Simulation summary

Task: estimate the PBE0-D3(BJ)/SMD//B3LYP-D4 result for Si-H bond cleavage in Si(GeH3)(SiH3)2-H (SiGe cluster model) by aqueous HF (1 M etchant, 3 more waters treated explicitly, associative channel) (remark: this method missed its lab check).
Answer: ΔG‡(25 °C, largest rise from reactants or any earlier minimum) 84.1 kJ mol⁻¹ and log10 of the reaction rate per bond in 1/s from the Eyring equation at 25 °C with 1 M etchant -1.9

Q: What does r2SCAN-D4/SMD//B3LYP-D4 give for the aqueous cleavage of the Si-N bond of Si(CH3)3-NHSiH3 (a cluster model of SiCN) by acid hydrolysis with H3O⁺ (3 further explicit waters, etchant at 1 mol/L, an alternative to the lowest path found, direct path with no adduct) (remark: this method missed its lab check; ωB97M-V's Si-N barriers are far below those from measured etch rates)?
A: The ΔG‡(25 °C, largest rise from reactants or any earlier minimum) is 33.1 kJ mol⁻¹.

Task: estimate the LC-ωPBE-D3(BJ)/SMD//B3LYP-D4 result for the hydrolysis of the Si–C bond in SiF3-CH(SiH3)2 (a cluster model of SiC or SiCO) by water in aqueous solution (3 further explicit waters, in pure water, a second alternative to the lowest path found, associative path) (remark: this method missed its lab check).
Answer: ΔG‡(25 °C, largest rise from reactants or any earlier minimum) 158.0 kJ mol⁻¹

Q: What does r2SCAN-D4/SMD//B3LYP-D4 give for Si–O bond breaking mediated by two HF in the SiO2 model compound SiF3-OSi(OH)3 in water (explicit solvation by 3 extra waters, 1 molar etchant in preassociated form, associative channel) (remark: this method missed its lab check)?
A: The ΔG‡(25 °C, largest rise from reactants or any earlier minimum) is 34.0 kJ mol⁻¹ and the log10 of the pseudo-first-order Eyring rate constant per bond in s⁻¹ at 25 °C and 1 mol/L preassociated etchant is 6.8.

Q: What does r2SCAN-D4/SMD//B3LYP-D4 give for Ta-O bond breaking by OH⁻(aq) in Ta2O5 modeled as a TaO(OH)2-OTaO(OH)2 cluster (3 more waters included explicitly, 1 mol dm⁻³ etchant, proceeds by hydrolysis) (remark: this method missed its lab check; the metal has fewer neighbors than in many solids, so may react far more easily than its film; the metal may hold too few waters; ωB97M-V's barriers on metals are below measured ones; forms with a further bridge, which can be much lower, were left out)?
A: The ΔG‡(25 °C, largest rise from reactants or any earlier minimum) is 70.6 kJ mol⁻¹ and the log10 of the reaction rate per bond in 1/s from the Eyring equation at 25 °C with 1 M etchant is 0.4.

Task: estimate the PBE0-D3(BJ)/SMD//B3LYP-D4 result for hydrolytic Si–N scission by the acid H3O⁺(aq) in a Si(NHSiH3)(NH2)2-NHSiH3 cluster representing silicon nitride (1 M etchant, 3 more waters treated explicitly, associative channel) (remark: this method missed its lab check; probably overstates the barrier, as another protonated group would leave first; ωB97M-V's Si-N barriers are far below those from measured etch rates).
Answer: ΔG‡(25 °C, largest rise from reactants or any earlier minimum) 60.2 kJ mol⁻¹ and log10 of the reaction rate per bond in 1/s from the Eyring equation at 25 °C with 1 M etchant 2.2

Task: estimate the PBE0-D3(BJ)/SMD//B3LYP-D4 result for Si–O bond cleavage in Si(OSiH3)2F-OSiH3 (a cluster model of SiO2) by H2O2 in aqueous solution with the reagent's O–O bond left intact (extra explicit waters: 3, etchant: 1 M, mechanism: associative, path: alternative to the lowest found) (remark: this method missed its lab check).
Answer: ΔG‡(25 °C, largest rise from reactants or any earlier minimum) 90.4 kJ mol⁻¹

Task: estimate the ωB97M-V/C-PCM//B3LYP-D4 result for the aqueous cleavage of the Si-N bond of Si(NH2)3-NHSi(NH2)3 (a cluster model of silicon nitride) by water (helped by H3PO4) (3 further explicit waters, etchant at 1 mol/L, associative path) (remark: this method missed its lab check; probably overstates the barrier, as another protonated group would leave first; ωB97M-V's Si-N barriers are far below those from measured etch rates).
Answer: activation free energy at 25 °C (largest rise from the reactants or any earlier minimum, on or off the pathway) 35.6 kJ mol⁻¹ and log10 of the reaction rate per bond in 1/s from the Eyring equation at 25 °C with 1 M etchant 6.6

Task: estimate the LC-ωPBE-D3(BJ)/SMD//B3LYP-D4 result for the aqueous cleavage of the Si-O bond of Si(OSiH3)2(NH2)-OSiH3 (a cluster model of silicon oxynitride) by F⁻ (3 further explicit waters, etchant at 1 mol/L, an alternative to the lowest path found, associative path) (remark: this method missed its lab check).
Answer: ΔG‡(25 °C, largest rise from reactants or any earlier minimum) 88.8 kJ mol⁻¹

Q: What does PBE0-D3(BJ)/SMD//B3LYP-D4 give for the aqueous cleavage of the Si-Ge bond of SiH(OH)2-GeH3 (a cluster model of SiGe) by water (3 further explicit waters, in pure water, associative path) (remark: this method missed its lab check; a lower path may exist; ωB97M-V's barriers for Ge and SiGe are far above those from measured etch rates)?
A: The ΔG‡(25 °C, largest rise from reactants or any earlier minimum) is 77.0 kJ mol⁻¹ and the log10(k_Eyring/s⁻¹) per bond at 25 °C in pure water is -0.7.

Task: estimate the LC-ωPBE-D3(BJ)/SMD//B3LYP-D4 result for the aqueous cleavage of the Si-O bond of Si(C3H7)(OH)2-OSiH3 (a cluster model of a low-k film or a silane's monolayer) by HF (1 M etchant, 3 more waters treated explicitly, associative channel) (remark: this method missed its lab check).
Answer: ΔG‡(25 °C, largest rise from reactants or any earlier minimum) 68.7 kJ mol⁻¹ and log10 of the reaction rate per bond in 1/s from the Eyring equation at 25 °C with 1 M etchant 0.8

Q: What does LC-ωPBE-D3(BJ)/SMD//B3LYP-D4 give for acidic Al–As hydrolysis (cluster: AlCl2(H2O)-AsH2, model for: AlAs, etchant: aq. H3O⁺) (3 more waters included explicitly, 1 mol dm⁻³ etchant, proceeds by hydrolysis) (remark: this method missed its lab check; the metal has fewer neighbors than in many solids, so may react far more easily than its film; the metal may hold too few waters; ωB97M-V's barriers on metals are below measured ones)?
A: The ΔG‡(25 °C, largest rise from reactants or any earlier minimum) is 34.0 kJ mol⁻¹ and the log10 of the reaction rate per bond in 1/s from the Eyring equation at 25 °C with 1 M etchant is 6.8.

Q: What does PBE0-D3(BJ)/SMD//B3LYP-D4 give for Si-O bond breaking by H2PO4⁻(aq) in SiO2 modeled as a SiF3-OSiH3 cluster (1 M etchant, 3 more waters treated explicitly, associative channel) (remark: this method missed its lab check)?
A: The ΔG‡(25 °C, largest rise from reactants or any earlier minimum) is 30.0 kJ mol⁻¹ and the log10 of the reaction rate per bond in 1/s from the Eyring equation at 25 °C with 1 M etchant is 7.5.

Q: What does ωB97M-V/C-PCM//B3LYP-D4 give for Si-N bond breaking by HF2⁻(aq) in SiCN modeled as a Si(CH2SiH3)(OH)2-NHSiH3 cluster (1 M etchant, 3 more waters treated explicitly, associative channel) (remark: this method missed its lab check; ωB97M-V's Si-N barriers are far below those from measured etch rates)?
A: The ΔG‡(25 °C, largest rise from reactants or any earlier minimum) is 77.2 kJ mol⁻¹ and the log10 of the reaction rate per bond in 1/s from the Eyring equation at 25 °C with 1 M etchant is -0.7.

Task: estimate the ωB97M-V/SMD//B3LYP-D4 result for aqueous-phase OH⁻ attack cleaving the Ge–N linkage of the Ge(OH)3-NHGe(OH)3 cluster representing an oxidized germanium nitride surface (1 M etchant, 3 more waters treated explicitly, associative channel) (remark: this method missed its lab check).
Answer: ΔG‡(25 °C, largest rise from reactants or any earlier minimum) 28.7 kJ mol⁻¹ and log10 of the reaction rate per bond in 1/s from the Eyring equation at 25 °C with 1 M etchant 7.8

Q: What does LC-ωPBE-D3(BJ)/SMD//B3LYP-D4 give for Si–O bond breaking mediated by two HF in the SiO2 model compound Si(OH)3-OSi(OH)3 in water (explicit solvation by 3 extra waters, 1 molar etchant in preassociated form, associative channel) (remark: this method missed its lab check)?
A: The ΔG‡(25 °C, largest rise from reactants or any earlier minimum) is 56.2 kJ mol⁻¹ and the log10 of the pseudo-first-order Eyring rate constant per bond in s⁻¹ at 25 °C and 1 mol/L preassociated etchant is 3.0.